First-principles data

Ba2AuO2Br (space group R-3m); DD-r2SCANH with spin-orbit coupling; DD-r²SCANH direct–fundamental gap difference Eg,dir − Eg 0.00 eV
CsZnPO₄ (caesium zinc phosphate) (space group No. 33); DD-r2SCANH with spin-orbit coupling; DD-r²SCANH direct–fundamental gap difference Eg,dir − Eg 0.00 eV